Simulation summary

crystal	symmetry	method	result
Mg3 Pd1 Pt1	Cmcm	r2SCAN	interband ε2 (3 eV) 8.2; interband ε2 (5 eV) 4.0
Ag2 Na1	Fd3̄m	r2SCAN	interband ε2 (0.5 eV) 15; interband ε2 (0.75 eV) 32; interband ε2 (1 eV) 50; interband ε2 (1.25 eV) 26; interband ε2 (1.5 eV) 11; interband ε2 (2 eV) 5.9
P1 S2 Sn6 Te3	C2/m	r2SCAN+rVV10	interband ε2 (0.5 eV) 17; interband ε2 (0.75 eV) 6.7; interband ε2 (1 eV) 8.5; interband ε2 (1.25 eV) 23; interband ε2 (1.5 eV) 42; interband ε2 (2 eV) 50
Ir1 S8 Ti3	R3̄m	r2SCAN+rVV10	interband ε2 (3 eV) 5.5; interband ε2 (5 eV) 9.4
La6Ru2Pd	C2/m	r2SCAN	interband ε2 (3 eV) 14; interband ε2 (5 eV) 5.8
Ga1 Ir4 Nb5	P4/mmm	r2SCAN	interband ε2 (3 eV) 24; interband ε2 (5 eV) 14
Pd3 Te4	R3̄m	r2SCAN+rVV10	interband ε2 (0.5 eV) 69; interband ε2 (0.75 eV) 73; interband ε2 (1 eV) 60; interband ε2 (1.25 eV) 46; interband ε2 (1.5 eV) 35; interband ε2 (2 eV) 16
Ge4 Pd1	P4/nbm	r2SCAN+rVV10	interband ε2 (0.5 eV) 103; interband ε2 (0.75 eV) 74; interband ε2 (1 eV) 58; interband ε2 (1.25 eV) 51; interband ε2 (1.5 eV) 40; interband ε2 (2 eV) 30